{"compound": "InB2N3", "space_group": "P63/m", "method": "DFT (LDA)", "mean electron effective mass [m_e]": 0.28}
{"compound": "C12H12N2Te2", "space_group": "P-1", "method": "rVV10", "mean electron effective mass [m_e]": 0.91}
{"compound": "MgZn₄SSe₄", "space_group": "R3m, no. 160", "method": "DFT (r2SCAN)", "mean electron effective mass [m_e]": 0.16}
{"compound": "TlH₂N", "space_group": "P2₁/m, no. 11", "system": "+1% biaxial strain parallel to (001)", "method": "vdW-DF2", "remark": "doubtful: a label or description may not fit the structure that was computed", "mean electron effective mass [m_e]": 0.35}
{"compound": "Ba₂OHI", "space_group": "P-1, no. 2", "system": "P-1 ordering, 57% unlike pairs", "method": "DFT (r2SCAN)", "mean electron effective mass [m_e]": 1.31}
{"compound": "PbCd₂ZnSe₄", "space_group": "Cm, no. 8", "method": "DFT-PBEsol", "remark": "doubtful: the gap is so narrow that the bands may be inverted", "mean electron effective mass [m_e]": 0.18}
{"compound": "SrTe₃", "space_group": "P-42₁m, no. 113", "method": "DFT-PBEsol", "mean electron effective mass [m_e]": 0.17}
{"compound": "Mg3Zn3S2Se4", "space_group": "P3m1", "method": "DFT-PBEsol", "mean electron effective mass [m_e]": 0.15}